Simulation summary

We ran PBEsol on the hafnium zirconium titanium nitride HfZr$_2$TiN$_4$ in Pmm2, orthorhombic (+2% [100] uniaxial strain) and found that its density of states within about 0.2 eV of the Fermi energy is 0.284 states/eV per atom.

When the barium europium germanide Ba$_2$EuGe$_2$ in P4$_3$2$_1$2, tetragonal is calculated with PBE+U, the unit-cell edge length a is 6.294 Å and the unit-cell parameter c is 16.76 Å.

When CaSnO$_2$Se in Amm2, orthorhombic (at 10 GPa) is calculated with WC, the calculated energy gap is 0.4 eV.

We ran PBEsol on VMoN2 in P-6m2 (-0.5% biaxial strain in the (0001) plane) and found that its unit-cell edge length a is 2.766 Å, its unit-cell parameter c is 10.94 Å, its density is 8.013 g cm⁻³, its avg. NN distance r$_{NN}$ is 2.084 Å, its shortest center-to-vertex distance in the N coordination polyhedron is 2.044 Å and its maximum distance from N to its first-shell neighbors is 2.160 Å.